Calculated properties

Formula; Space group; System; Functional; Remark; Result
V4AlSn; I422; using the Ta4AlSn cell parameters; PBEsol; -; "elastic constant C33 185.8 GPa; elastic constant C44 44.05 GPa; VRH Poisson's ratio 0.256; longitudinal sound speed in the polycrystalline material 4.366 km s⁻¹; polycrystalline shear wave velocity 2.499 km s⁻¹; Debye temperature from elastic constants 315.7 K"
RuTi2O6; P312; -0.75% (0001) biaxial strain; r2SCAN; -; "average DOS within approximately ±0.2 eV of the Fermi level 0.289 states/eV per atom; spin polarization P close to the Fermi level -99.79 %; maximum spin magnetic moment on a single atom 1.354 μ_B; strain energy per atom 1.434 meV/atom; direction-averaged in-plane stress σ_ip (positive for tension) -2.781 GPa"
ZrTaNi2Au2Al2; P3m1; -; MS-PBEl; -; mean atomic volume 15.9 A^3/atom
C12H16CdN2S8; C2/m; -; r2SCAN+D3(BJ); doubtful; hole effective mass (harmonic mean over directions) 2.942 mₑ